Calculated properties

* monoclinic Cu2ZnGeTe2S2 (space group C2): r²SCAN + SOC (remark: The undoped crystal's own electrons and holes change the coefficient by 10 μV/K or more up to 10¹⁹ per cm³ at 600 K and up to 10²⁰ at 900 K, and the second set's often at heavier doping and lower temperature too. Those values, of which some even have their sign reversed, hang on the gap, and on giving electrons and holes the same relaxation time. r2SCAN usually makes a gap too narrow. HSE06 gives these bands a gap of 0.93 eV) intrinsic charge-carrier density (ni, 300 K) 1.4e+16 cm^-3, intrinsic charge-carrier density (ni, 600 K) 1.5e+18 cm^-3, intrinsic charge-carrier density (ni, 900 K) 1.1e+19 cm^-3
* MoP2 (space group Cmc21): HSE06 + SOC intrinsic charge-carrier density (ni, 300 K) 6.5e+20 cm^-3, intrinsic charge-carrier density (ni, 600 K) 6.8e+20 cm^-3, intrinsic charge-carrier density (ni, 900 K) 7.3e+20 cm^-3
* rhombohedral NdZnPO (space group R-3m): r²SCAN + SOC intrinsic charge-carrier density (ni, 900 K) 2.2e+16 cm^-3
* hexagonal CsMo3S3 (space group P6_3/m): HSE06 + SOC intrinsic charge-carrier density (ni, 300 K) 3.5e+19 cm^-3, intrinsic charge-carrier density (ni, 600 K) 5.3e+19 cm^-3, intrinsic charge-carrier density (ni, 900 K) 7.2e+19 cm^-3
* monoclinic La2BiO5 (space group P2_1/c): r²SCAN + SOC (remark: The undoped crystal's own electrons and holes change the coefficient by 10 μV/K or more up to 10²⁰ per cm³ at 300 K, up to 10²⁰ at 600 K and up to 10²¹ at 900 K, and the second set's often at heavier doping and lower temperature too. Those values, of which some even have their sign reversed, hang on the gap, and on giving electrons and holes the same relaxation time. r2SCAN usually makes a gap too narrow. HSE06 gives these bands a gap of 0.11 eV) intrinsic charge-carrier density (ni, 300 K) 2.9e+19 cm^-3, intrinsic charge-carrier density (ni, 600 K) 1.3e+20 cm^-3, intrinsic charge-carrier density (ni, 900 K) 2.9e+20 cm^-3
* monoclinic LaBi3S6 (space group P2_1/m): r²SCAN + SOC (remark: The undoped crystal's own electrons and holes change the coefficient by 10 μV/K or more up to 10¹⁸ per cm³ at 900 K, and the second set's often at heavier doping and lower temperature too. Those values hang on the gap, and on giving electrons and holes the same relaxation time. r2SCAN usually makes a gap too narrow. HSE06 gives these bands a gap of 1.32 eV) intrinsic charge-carrier density (ni, 600 K) 9.2e+15 cm^-3, intrinsic charge-carrier density (ni, 900 K) 4.6e+17 cm^-3
* Ge4Se3S (space group Pmn21): r²SCAN + SOC (remark: The undoped crystal's own electrons and holes change the coefficient by 10 μV/K or more up to 10¹⁸ per cm³ at 900 K, and the second set's often at heavier doping and lower temperature too. Those values hang on the gap, and on giving electrons and holes the same relaxation time. r2SCAN usually makes a gap too narrow. HSE06 gives these bands a gap of 1.11 eV) intrinsic charge-carrier density (ni, 600 K) 1.3e+16 cm^-3, intrinsic charge-carrier density (ni, 900 K) 5.7e+17 cm^-3
* hexagonal tungsten disilicide (space group P6_222): HSE06 + SOC intrinsic charge-carrier density (ni, 300 K) 9.3e+15 cm^-3, intrinsic charge-carrier density (ni, 600 K) 1.5e+18 cm^-3, intrinsic charge-carrier density (ni, 900 K) 1.3e+19 cm^-3
* trigonal Hg5SeS4 (space group P3m1): HSE06 + SOC intrinsic charge-carrier density (ni, 300 K) 3.1e+17 cm^-3, intrinsic charge-carrier density (ni, 600 K) 1.8e+18 cm^-3, intrinsic charge-carrier density (ni, 900 K) 4.8e+18 cm^-3
* monoclinic Be2Ge2AsP3 (space group C2): r²SCAN + SOC (remark: The undoped crystal's own electrons and holes change the coefficient by 10 μV/K or more up to 10¹⁸ per cm³ at 900 K, and the second set's often at heavier doping and lower temperature too. Those values hang on the gap, and on giving electrons and holes the same relaxation time. r2SCAN usually makes a gap too narrow. HSE06 gives these bands a gap of 1.44 eV) intrinsic charge-carrier density (ni, 600 K) 2.4e+15 cm^-3, intrinsic charge-carrier density (ni, 900 K) 1.3e+17 cm^-3
* orthorhombic YPdAs (space group Pnma): r²SCAN + SOC (remark: The undoped crystal's own electrons and holes change the coefficient by 10 μV/K or more up to 10¹⁹ per cm³ at 300 K, up to 10²⁰ at 600 K and up to 10²⁰ at 900 K, and the second set's often at heavier doping and lower temperature too. Those values, of which some even have their sign reversed, hang on the gap, and on giving electrons and holes the same relaxation time. r2SCAN can close a real gap. HSE06 gives these bands a gap of 0.02 eV) intrinsic charge-carrier density (ni, 300 K) 8.3e+18 cm^-3, intrinsic charge-carrier density (ni, 600 K) 4e+19 cm^-3, intrinsic charge-carrier density (ni, 900 K) 8.8e+19 cm^-3
* rhombohedral cadmium sulfide (space group R3m): r²SCAN + SOC intrinsic charge-carrier density (ni, 900 K) 1.6e+15 cm^-3
* orthorhombic CuScHfSe4 (space group Imma): HSE06 + SOC intrinsic charge-carrier density (ni, 300 K) 6.3e+14 cm^-3, intrinsic charge-carrier density (ni, 600 K) 2e+17 cm^-3, intrinsic charge-carrier density (ni, 900 K) 2e+18 cm^-3
* BaIn2Te4 (space group Cccm): HSE06 + SOC intrinsic charge-carrier density (ni, 900 K) 8.3e+15 cm^-3
* monoclinic BiGaRh2S6 (space group P2_1/m): HSE06 + SOC intrinsic charge-carrier density (ni, 900 K) 2.9e+16 cm^-3
* cubic LiMg2Tl (space group Fm-3m): HSE06 + SOC intrinsic charge-carrier density (ni, 300 K) 1.4e+21 cm^-3, intrinsic charge-carrier density (ni, 600 K) 1.4e+21 cm^-3, intrinsic charge-carrier density (ni, 900 K) 1.5e+21 cm^-3